| Compound | Space group | Case | Theory | Remark | Result |
|---|---|---|---|---|---|
| HfO₂:Fe (12.5 cat%) in the monoclinic P21/c phase with compensating V_O on 3.12% of sites | - | fully relaxed, single Hf₂₈Fe₄O₆₂ SQS | DFT-LDA | the gap is narrow, which makes responses unsure | direction-averaged clamped-strain static permittivity 18.4; ε_min^S (static, smallest principal value) 15.6; middle eigenvalue of the static dielectric tensor at fixed strain 18.7; largest principal low-frequency dielectric constant, clamped (fixed strain) 21.0 |
| bare Cu(111) surface | - | benzenethiol adsorbed, supercell area of 0.88 nm² | r2SCAN+rVV10 | - | shift in the slab cell's dipole moment caused by adsorption (positive end towards vacuum counted as positive) 0.50 e Å; ΔΦ -1.02 eV; ΔZPE for adsorption 0.02 eV; harmonic adsorption entropy at 250 °C and 1 bar -173 J/(mol K) |
| zinc-blende indium phosphide | - | hafnium at the indium position, defect charge +1, concentration 1e20 cm⁻³, carrier-phonon scattering not included | HSE06 (partly with r2SCAN force constants) + T-matrix and Boltzmann transport | the same calculation in r2SCAN missed its lab check on dopants that give free carriers; the defect's scattering is probably a little low | suppression of the phonon thermal conductivity at 300 K 54 %; increase in inverse thermal conductivity at 300 K 16 m K/kW |
| monoclinic hafnium oxide | P2₁/c, #14 | chromium at the hafnium position, charge -2, spin 2, about C1 symmetry, nucleus: O with 3 Hf at 2.05 to 2.17 Å, 2.76 Å from the atom with the most spin | r2SCAN on HSE06 geometries | in a test radical the isotropic part was over 25% off the all-electron value | isotropic hyperfine parameter a for ¹⁷O -4.85 MHz; anisotropic ¹⁷O hyperfine coupling constant b (A∥ = a + 2b) -0.99 MHz |
| amorphous In-Ga oxide (In:Ga = 1:5) | - | In atom (bonded to 6 O at 2.05 to 2.36 Å), defect-free, quenched sample 1 | r2SCAN meta-GGA | such values missed their lab check, which had only other elements; a learned potential made the glass | ¹¹⁵In quadrupole coupling C_Q (eQV_zz/h) 286 MHz; quadrupolar asymmetry 0.60 |
| Sr-doped wurtzite ZnO with Sr on 25% of cation sites | - | fully relaxed, single Zn₃₆Sr₁₂O₄₈ SQS | HSE06 hybrid DFT | not checked against measurements | static dielectric constant perpendicular to c at fixed strain 8.94; εzz (static, z ∥ c) at constant strain 10.62 |
| non-crystalline SiO₂ carrying 4.1 Si-CH₃ terminations per nm² of surface | - | C atom (in a molecule with no bond to the surface; bonded to O and Co; one of 6 alike) of intact adsorbed dicobalt hexacarbonyl tert-butylacetylene, surface coverage 0.69 nm⁻² | r2SCAN+rVV10 | one small patch, and a learned potential made the glass | interatomic distance between bonded C and O atoms 1.14 Å; interatomic distance between bonded C and Co atoms 1.78 Å; height above the topmost non-hydrogen atom of the adsorbate-free surface 2.3 Å |
| a-SiBCN (8 at.% H, Si₂₈B₂₄N₅₄C₈H₁₀ supercell) | - | reaction Si-N + H2 → Si-H + H-N of one molecule with one Si-N bond, at one 1.77 Å bond picked as typical, with the attacked Si bonded to 4 N, and the leaving N to 1 B and 2 Si at angles of 110° and 130° to the bond, at the transition state | r2SCAN+rVV10 | the glass is a bond-switching model; the highest of 2 saddles; the attacked bond doesn't fully break | wavenumber of the imaginary mode with the remaining glass immobilised 107 cm⁻¹; Si–N distance (attacked atom to leaving atom) 2.68 Å; d(Si–H) between the attacked atom and the attacking atom from the molecule 1.47 Å; distance d(H–H) between the molecule's attacking atom and the atom being transferred 1.90 Å; d(N_leaving–H_transferred) 1.02 Å |
| isolated neutral Mg–Y diatomic system | - | collision treated classically, repulsive wall only, lowest state found, as a function of relative translational energy | scalar-relativistic MP2 | not checked against measurements; less sure, as one determinant describes the pair poorly | diffusion cross-section Q⁽¹⁾ at E = 100 eV 3.79 Å²; diffusion cross-section Q⁽¹⁾ at E = 300 eV 2.04 Å²; diffusion cross-section Q⁽¹⁾ at E = 1000 eV 0.989 Å²; diffusion cross-section Q⁽¹⁾ at E = 3000 eV 0.456 Å² |
| titanium disilicide | Fddd, #70 | C54, lattice parameters b < a < c, pure shear stress on (011) in the [011̄] direction | r2SCAN meta-GGA | this method missed its lab check; in r2SCAN an instability sets in before the peak | theoretical shear strength at the first true-stress peak 22.6 GPa; normalized ideal shear strength τ_max/G 0.160 |
| HCO adsorbate on Ir(211) | - | - | rev-vdW-DF2 | - | nearest-neighbour C_ads–Ir_surf distance 1.94 Å; nearest-neighbour O_ads–Ir_surf distance 2.10 Å; internal C-H bond length of the adsorbate 1.11 Å; internal C-O bond length of the adsorbate 1.27 Å |
| La-doped wurtzite Al₀.₆₇Sc₀.₃₃N with La on 8.33% of cation sites | - | Al₂₈Sc₁₆La₄N₄₈ SQS (one configuration), (0001) film strained biaxially by -3%, homogeneous +P to -P or reverse switching through the layered hexagonal structure | DFT (PBEsol) | not checked against measurements | ferroelectric switching barrier 432.7 meV per formula unit; E_reversed − E_initial (dopants fixed in place) 11.6 meV per formula unit; half the switched polarization along c 120.9 μC cm⁻² |
| bare AlN (101̄0) substrate | - | C atom (in C2H3O2; bonded to 2 O and C) of reacted acetic acid (split into C2H3O2 (on Al) and H (on N)), surface coverage 1.08 nm⁻² | r2SCAN ΔSCF on r2SCAN+rVV10 geometries | not checked against measurements; other products may be lower | initial-state C 1s CLS vs. C with 2 O and one C as nearest neighbors in AcOH vapor 1.19 eV |
| alpha-alumina | R3̄c, #167 | carbon at the aluminum position, +1 charge state, C relaxed off-center, excluding scattering by free carriers, orientationally averaged | HSE06 (partly with r2SCAN force constants) + T-matrix and Boltzmann transport | the same calculation in r2SCAN missed its lab check on dopants that give free carriers; the defect's scattering is probably a little low | κ_lat(300 K) at a defect concentration of 1×10¹⁷ cm⁻³ 37.3 W/m·K; lattice component of the thermal conductivity at 300 K with 1 × 10¹⁸ defects per cm³ 37.2 W/m·K; lattice thermal conductivity κl (300 K, 1e19 defects/cm³) 36.0 W/m·K; lattice thermal conductivity κL (300 K, 1e20 defects/cm³) 28.9 W/m·K; lattice part of the thermal conductivity at 300 K with 1 × 10²¹ defects per cm³ 15.4 W/m·K |
| clean Cu(111) vs. amorphous SiO₂ with 4.1 OH/nm² | - | initial uptake of (cyclopentadienyl)tris(dimethylamido)hafnium after the inhibitor bis(dimethylamino)dimethylsilane (100 Pa; a layer with a one-molecule gap in each cell wherever it stays), partial pressure of the precursor: 10 Pa | transition-state theory on rev-vdW-DF2//r2SCAN+rVV10 (no better than guessing on published processes) | this method missed its lab check on sticking probabilities; first steps on ideal surfaces, not a film's selectivity; one patch of a glass that a learned potential made; the slab has a lower form; this approach missed its lab check on selectivity; uptake on Cu(111) may be too high; uptake on SiO2 may be too high | base-10 logarithm of the uptake rate on Cu(111) relative to SiO₂ at 150 °C -0.8; base-10 logarithm of the uptake rate on Cu(111) relative to SiO₂ at 250 °C -0.6 |
| a free-standing (-111) film of 6 cation layers cut from monoclinic (P21/c) Hf0.5Zr0.5O2 | - | Hf and Zr in alternate planes, bare, doped with 2 Gd for Hf and 1 O vacancy per 44 Å² cell, dopants in the middle layers | r2SCAN+rVV10 | not checked against measurements; the k-mesh can miss a band edge; 4f levels left out | ionization potential (IP) at the face with the higher vacuum level 6.89 eV; IE (lower-E_vac face) 6.40 eV; EA (higher-vacuum-level surface) 3.40 eV; electron affinity Eea of the termination with the lower vacuum energy 2.92 eV; calculated electronic band gap (counting any surface states) 3.49 eV |